Computed values

At the GGA-PBEsol level, a neutral Hf vacancy in Hf6ZrInN8 (space group I4/mmm) (32-atom cell) shows a density of states within about 0.4 eV of the Fermi level of 0.245 states/eV per atom.